Computed values

Formula  Symmetry  Functional  Result
Ag₂AlBS₄  I4̄  PET-OMat-S (machine-learned potential)  elastic constant C44 19.66 GPa; Poisson's ratio (Hill average) 0.372; longitudinal speed of sound in a polycrystal 4.974 km/s; transverse speed of sound in a polycrystal 2.244 km/s; elastic Debye temperature 282.7 K
LaHBrI  R3m  PET-MAD-S 1.6+D3(BJ) (machine-learned potential)  elastic constant C44 5.90 GPa; Poisson's ratio (Hill average) 0.246
Sr₂Fe₂OS₂H₂  I4/mmm  HSE06 hybrid DFT  elastic constant C44 39.53 GPa; largest spin moment on one atom 3.496 μB; Poisson's ratio (Hill average) 0.243; longitudinal speed of sound in a polycrystal 5.332 km/s; transverse speed of sound in a polycrystal 3.106 km/s; elastic Debye temperature 405.5 K
MgAuIn  F4̄3m  DFT (PBEsol)  elastic constant C44 22.74 GPa; Poisson's ratio (Hill average) 0.366; longitudinal speed of sound in a polycrystal 3.499 km/s; transverse speed of sound in a polycrystal 1.610 km/s; elastic Debye temperature 192.5 K
Ca2Cu3Si  R-3m  PET-MAD-S 1.6 (machine-learned potential)  elastic constant C44 29.16 GPa; Poisson's ratio (Hill average) 0.283; longitudinal speed of sound in a polycrystal 5.008 km/s; transverse speed of sound in a polycrystal 2.755 km/s; elastic Debye temperature 355.2 K
HfZrNbN₂  R3m  PET-OMAD-S (machine-learned potential)  elastic constant C44 97.82 GPa; Poisson's ratio (Hill average) 0.293; longitudinal speed of sound in a polycrystal 5.965 km/s; transverse speed of sound in a polycrystal 3.227 km/s; elastic Debye temperature 452.9 K
Nb₄Co  I4/m  PET-OMat-S (machine-learned potential)  elastic constant C44 24.50 GPa; Poisson's ratio (Hill average) 0.411; longitudinal speed of sound in a polycrystal 5.151 km/s; transverse speed of sound in a polycrystal 2.000 km/s; elastic Debye temperature 263.3 K
Ta2NbTi3C3  P3m1  PET-OMat-S (machine-learned potential)  elastic constant C44 45.15 GPa; Poisson's ratio (Hill average) 0.316; longitudinal speed of sound in a polycrystal 5.651 km/s; transverse speed of sound in a polycrystal 2.930 km/s; elastic Debye temperature 408.9 K
HfIn₂Tl  I4̄m2  PET-OMat-S (machine-learned potential)  elastic constant C44 31.90 GPa; Poisson's ratio (Hill average) 0.305; longitudinal speed of sound in a polycrystal 3.186 km/s; transverse speed of sound in a polycrystal 1.689 km/s; elastic Debye temperature 196.4 K
MgBeSbH  P3m1  MACE-MPA-0 (machine-learned potential)  elastic constant C44 18.77 GPa; Poisson's ratio (Hill average) 0.334; longitudinal speed of sound in a polycrystal 4.441 km/s; transverse speed of sound in a polycrystal 2.215 km/s; elastic Debye temperature 295.7 K
TiRu₃  P6₃/mmc  MACE-MPA-0 (machine-learned potential)  elastic constant C44 59.31 GPa; Poisson's ratio (Hill average) 0.377; longitudinal speed of sound in a polycrystal 5.681 km/s; transverse speed of sound in a polycrystal 2.527 km/s; elastic Debye temperature 350.5 K
Cd₂Zn₄S₃Se₃  P3m1  Stillinger-Weber (force field)  elastic constant C44 34.29 GPa; Poisson's ratio (Hill average) 0.293; longitudinal speed of sound in a polycrystal 4.885 km/s; transverse speed of sound in a polycrystal 2.644 km/s; elastic Debye temperature 309.6 K
HgAl₂Te₄  I4̄  PET-OMAD-S (machine-learned potential)  elastic constant C44 25.96 GPa; Poisson's ratio (Hill average) 0.246; longitudinal speed of sound in a polycrystal 3.012 km/s; transverse speed of sound in a polycrystal 1.748 km/s; elastic Debye temperature 182.7 K
LaSc₂InN₄  P4/mmm  PET-MAD-S 1.6 (machine-learned potential)  elastic constant C44 105.9 GPa; Poisson's ratio (Hill average) 0.249; longitudinal speed of sound in a polycrystal 6.994 km/s; transverse speed of sound in a polycrystal 4.041 km/s; elastic Debye temperature 558.1 K
W3NbC4  P-6m2  PET-OMat-S (machine-learned potential)  elastic constant C44 209.0 GPa; Poisson's ratio (Hill average) 0.229; longitudinal speed of sound in a polycrystal 7.030 km/s; transverse speed of sound in a polycrystal 4.168 km/s; elastic Debye temperature 620.9 K
Mg₂LaCu₂  I4/mmm  PET-OMat-S (machine-learned potential)  elastic constant C44 22.88 GPa; Poisson's ratio (Hill average) 0.363